According to DFT-r2SCAN, the (100) facet of V7Mo2 intermetallic (space group C2/m, no. 12) (film thickness 4.5 Å) has a density of states within about 0.2 eV of the Fermi level of 1.024 states/eV per atom.